Simulation summary

tetragonal Ba2Au4Zn3Sn (P-4m2) by r2SCAN → interband ε2 (0.5 eV) 79, interband ε2 (0.75 eV) 57, interband ε2 (1 eV) 46, interband ε2 (1.25 eV) 31, interband ε2 (1.5 eV) 24, interband ε2 (2 eV) 21
hexagonal Zr10Sn3Bi3 (P-62m) by r2SCAN → interband ε2 (0.5 eV) 57, interband ε2 (0.75 eV) 36, interband ε2 (1 eV) 25, interband ε2 (1.25 eV) 23, interband ε2 (1.5 eV) 26, interband ε2 (2 eV) 18
orthorhombic Ca2MgIr2 (Immm) by r2SCAN → interband ε2 (0.5 eV) 28, interband ε2 (0.75 eV) 18, interband ε2 (1 eV) 13, interband ε2 (1.25 eV) 13, interband ε2 (1.5 eV) 15, interband ε2 (2 eV) 13
TlInBi (P-6m2) by r2SCAN+rVV10 → interband ε2 (0.5 eV) 79, interband ε2 (0.75 eV) 89, interband ε2 (1 eV) 65, interband ε2 (1.25 eV) 37, interband ε2 (1.5 eV) 27, interband ε2 (2 eV) 18
tetragonal La2Rh4GaSi3 (P-4m2) by r2SCAN → interband ε2 (0.5 eV) 61, interband ε2 (0.75 eV) 55, interband ε2 (1 eV) 45, interband ε2 (1.25 eV) 26, interband ε2 (1.5 eV) 19, interband ε2 (2 eV) 14
tetragonal CoPd3 (P4/mmm) by r2SCAN → interband ε2 (0.5 eV) 63, interband ε2 (0.75 eV) 43, interband ε2 (1 eV) 46, interband ε2 (1.25 eV) 39, interband ε2 (1.5 eV) 33, interband ε2 (2 eV) 19
cubic Hf3ZrCN3 (Pm-3m) by r2SCAN → interband ε2 (3 eV) 1.8, interband ε2 (5 eV) 5.0
orthorhombic La3YGe2C (Immm) by r2SCAN → interband ε2 (3 eV) 11, interband ε2 (5 eV) 9.2